Simulation summary

Task: estimate the r2SCAN meta-GGA result for the (010) CaGa2La2Ni4 surface (No. 12) (6.2 Å thin film).
Answer: mean distance to the nearest neighbour 2.497 Å, distance between the film's outermost nuclei 4.532 Å and shortest distance between two atoms 2.294 Å

Q: What does PBEsol+SOC give for a (010) film of MgNi5 (about 11 Å thick, with Pt for the outermost Ni)?
A: The net magnetic moment is 0.23 μB per atom.

Q: What does DFT (PBEsol) give for a (010) film of VHf3NbC5 (about 9 Å thick (on the ordered crystal's own axes), with Ta for the outermost Nb)?
A: The mean distance to the nearest neighbour is 2.165 Å, the height between the outermost atoms is 6.891 Å and the distance from a replaced site to the nearest atom of the rest of the film is 2.073 Å.

Q: What does SevenNet-0 (machine-learned potential) give for Ba2PtSi (No. 160)?
A: The volume is 37.0 Å³ per atom.

Q: What does r2SCAN meta-GGA give for a W substitutional on Ti (site 2 of 2) in N2Ti4Zr (No. 166) (1 out of 16)?
A: The density of states within about 0.4 eV of the Fermi level is 0.840 states/eV per atom.

Q: What does DFT-LDA give for the (100) surface of ZrMoGe (Pnma) (7.0 Å film) (remark: doubtful: it includes the strain energy of another functional's geometry)?
A: The surface energy is 2.93 J/m².

Task: estimate the r²SCAN+SOC result for a neutral vacant Zn site in BaSr2Zn (No. 99) (supercell of 32 atoms).
Answer: density of states within about 0.4 eV of the Fermi level 1.046 states/eV per atom

Q: What does HSE06 hybrid DFT give for the (110) PS4Sc4 surface (No. 87) (11.5 Å thin film)?
A: The density of states within about 0.2 eV of the Fermi level is 0.214 states/eV per atom.

Task: estimate the HSE12 result for the (11-20) As2CsKZn2 surface (No. 164) (4.2 Å thin film).
Answer: calculated smallest direct gap 2.045 eV

Task: estimate the r2SCAN meta-GGA result for the (100) CuIn2Pd8 surface (No. 12) (13.3 Å thin film).
Answer: mean distance to the nearest neighbour 2.666 Å, distance between the film's outermost nuclei 12.30 Å and shortest distance between two atoms 2.607 Å

Task: estimate the DFT-LDA result for Hf2Se8TaTi (No. 10).
Answer: volume 21.8 Å³ per atom

Task: estimate the AM05 result for a Pb substitutional on Mo (next to 9 Mo, 2 Ta and 3 Ti) in Mo8TaTi3 (No. 71) (1 out of 24) (remark: doubtful: it includes the strain energy of another functional's geometry).
Answer: substitution energy 2.28 eV

Q: What does SCAN give for neutral interstitial Ar in PtS4Sn (No. 156) (supercell of 24 atoms)?
A: The calculated widest gap near the Fermi level is 0.532 eV and the calculated gap between filled and empty levels is 0.532 eV.

Q: What does TM give for the (11-20) LaLuO3 surface (No. 194) (7.6 Å thin film)?
A: The ionization potential is 4.39 eV.

Q: What does PBEsol+D3(BJ) give for a neutral P interstitial in Al6BP7 (R3m) (42-atom cell, from the pure elements) (remark: doubtful: it includes the strain energy of another functional's geometry)?
A: The formation energy is -0.31 eV.

Q: What does DFT (PBEsol) give for Hf3Pd2Ru (No. 123)?
A: The calculated band gap is 0.00 eV.